GaAlIn2P4 [Pm]
functional: PET-OMat-S (machine-learned potential)
average volume per atom: 23.5 Å³/atom